First-principles data

| Formula | Space group | Method | Result | observed |
|---|---|---|---|---|
| C2H8Mn2N2Se2 | Pbca | r2SCAN+rVV10 shifted to the HSE06 gap | long-wavelength refractive index 1.96; ion-clamped dielectric constant 3.83; index of refraction at 589 nm 2.02; optical birefringence (λ → ∞) 0.086; birefringence value (Δn) at λ = 589 nm 0.105; νd 20 | - |
| Cu2S | P4_32_12 | r2SCAN shifted to the HSE06 gap | long-wavelength refractive index 3.18; ion-clamped dielectric constant 10.1; index of refraction at 589 nm 3.81; optical birefringence (λ → ∞) 0.063; birefringence value (Δn) at λ = 589 nm 0.008; energy at which direct absorption first reaches 1 per micrometre 1.92 eV | - |
| Al9CrO12(BO3)2 | P1 | r2SCAN+U shifted to the HSE06 gap | long-wavelength refractive index 1.60; ion-clamped dielectric constant 2.56; index of refraction at 589 nm 1.61; optical birefringence (λ → ∞) 0.025; birefringence value (Δn) at λ = 589 nm 0.026; νd 73 | - |
| C18H10S2 | P2_1/c | r2SCAN+rVV10 shifted to the HSE06 gap | long-wavelength refractive index 2.07; ion-clamped dielectric constant 4.28; index of refraction at 589 nm 2.21; optical birefringence (λ → ∞) 0.701; birefringence value (Δn) at λ = 589 nm 0.882; νd 8.9 | - |
| Ca3AlSb3 | Cmce | r2SCAN+rVV10 shifted to the HSE06 gap | long-wavelength refractive index 3.16; ion-clamped dielectric constant 9.98; index of refraction at 589 nm 3.93; optical birefringence (λ → ∞) 0.091; birefringence value (Δn) at λ = 589 nm 0.227; energy at which direct absorption first reaches 1 per micrometre 1.54 eV | - |
| Rb3Pb2PaS6 | C2/m | r2SCAN+rVV10 shifted to the HSE06 gap | long-wavelength refractive index 2.34; ion-clamped dielectric constant 5.46; index of refraction at 589 nm 2.48; optical birefringence (λ → ∞) 0.208; birefringence value (Δn) at λ = 589 nm 0.272; νd 12 | - |
| OsSe2 | C2/m | r2SCAN+rVV10 shifted to the HSE06 gap | long-wavelength refractive index 3.66; ion-clamped dielectric constant 13.4; index of refraction at 589 nm 4.27; optical birefringence (λ → ∞) 0.759; birefringence value (Δn) at λ = 589 nm 1.551; energy at which direct absorption first reaches 1 per micrometre 1.31 eV | - |
| Bi14MoO24 | I4/m | r2SCAN shifted to the HSE06 gap with spin–orbit coupling | long-wavelength refractive index 2.94; ion-clamped dielectric constant 8.66; index of refraction at 589 nm 2.46; optical birefringence (λ → ∞) 0.014; birefringence value (Δn) at λ = 589 nm 0.257; energy at which direct absorption first reaches 1 per micrometre 0.82 eV | - |
| SrCa2V2O8 | R-3 | r2SCAN shifted to the HSE06 gap | long-wavelength refractive index 1.98; ion-clamped dielectric constant 3.91; index of refraction at 589 nm 2.02; optical birefringence (λ → ∞) 0.029; birefringence value (Δn) at λ = 589 nm 0.032; νd 31 | - |
| B1 ZnO | - | r2SCAN shifted to the HSE06 gap | long-wavelength refractive index 2.08; ion-clamped dielectric constant 4.31; index of refraction at 589 nm 2.13; νd 28; energy at which direct absorption first reaches 1 per micrometre 3.96 eV; calculated onset energy in excess of the band gap Eg 1.22 eV | ZnO (phase not stated): refractive index = 2.01 (single value); ZnO (wurtzite, P63mc): electronic permittivity = 3.75 |
| olivine-type Ca2GeS4 | - | r2SCAN+rVV10 shifted to the HSE06 gap | long-wavelength refractive index 2.11; ion-clamped dielectric constant 4.45; index of refraction at 589 nm 2.18; optical birefringence (λ → ∞) 0.057; birefringence value (Δn) at λ = 589 nm 0.067; νd 21 | - |
| Sr3RhAmO6 | R-3c | r2SCAN shifted to the HSE06 gap | long-wavelength refractive index 2.05; ion-clamped dielectric constant 4.19; index of refraction at 589 nm 2.09; optical birefringence (λ → ∞) 0.161; birefringence value (Δn) at λ = 589 nm 0.186; νd 30 | - |
| KMgHBr2 | P4/mmm | r2SCAN shifted to the HSE06 gap | long-wavelength refractive index 1.79; ion-clamped dielectric constant 3.19; index of refraction at 589 nm 1.82; optical birefringence (λ → ∞) 0.055; birefringence value (Δn) at λ = 589 nm 0.055; νd 31 | - |
| Li2S2O6·2H2O | Pnma | r2SCAN+rVV10 shifted to the HSE06 gap | long-wavelength refractive index 1.63; ion-clamped dielectric constant 2.66; index of refraction at 589 nm 1.65; optical birefringence (λ → ∞) 0.024; birefringence value (Δn) at λ = 589 nm 0.023; νd 60 | Li2S2O6(H2O)2 (phase not stated): refractive index = 1.5602 (at 589 nm, middle principal value, 298 K) |
| BI3 | P6_3/m | r2SCAN+rVV10 shifted to the HSE06 gap | long-wavelength refractive index 2.03; ion-clamped dielectric constant 4.12; index of refraction at 589 nm 2.11; optical birefringence (λ → ∞) 0.344; birefringence value (Δn) at λ = 589 nm 0.406; νd 16 | refractive index = 2.32 |
| RbInZrF6 | P-31c | r2SCAN shifted to the HSE06 gap | long-wavelength refractive index 1.67; ion-clamped dielectric constant 2.79; index of refraction at 589 nm 1.73; optical birefringence (λ → ∞) 0.139; birefringence value (Δn) at λ = 589 nm 0.233; νd 12 | - |